Computed values

Calculations on α-Si3N4 with r2SCAN+rVV10 yield a total magnetic moment per atom of 0.00 Bohr magnetons per atom. With r2SCAN meta-GGA, we obtain for D03 AlFe3 a total magnetic moment per atom of 1.86 Bohr magnetons per atom. In the lab, it shows a saturation moment per atom of 1.3 μB. Calculations on BaLiSb (#194) with HSE06 hybrid DFT yield a total magnetic moment per atom of 0.00 Bohr magnetons per atom. Calculations on TiS5 (Cmcm) with rev-vdW-DF2 yield a total magnetic moment per atom of 0.00 Bohr magnetons per atom. Calculations on Bi2Sr2Te5 (#164) with r2SCAN+rVV10 yield a total magnetic moment per atom of 0.00 Bohr magnetons per atom. Calculations on double perovskite TiZnLa2O6 with r2SCAN meta-GGA yield a total magnetic moment per atom of 0.00 Bohr magnetons per atom. With HSE06 hybrid DFT, we obtain for Zn4OS3 (#215) a total magnetic moment per atom of 0.00 Bohr magnetons per atom. Calculations on Co2ErSi2 (#139) with r2SCAN meta-GGA (remark: 4f moments left out) yield a total magnetic moment per atom of 0.00 Bohr magnetons per atom. Calculations on NaNdC2O6 (#26) with r2SCAN+rVV10 (remark: 4f moments left out) yield a total magnetic moment per atom of 0.00 Bohr magnetons per atom. Calculations on BiNaRb2F6 (#225) with r2SCAN meta-GGA yield a total magnetic moment per atom of 0.00 Bohr magnetons per atom. Calculations on Ga4Ba3O9 (#2) with r2SCAN+rVV10 yield a total magnetic moment per atom of 0.00 Bohr magnetons per atom. Calculations on CdCuAgGeSe4 (#82) with r2SCAN meta-GGA yield a total magnetic moment per atom of 0.00 Bohr magnetons per atom.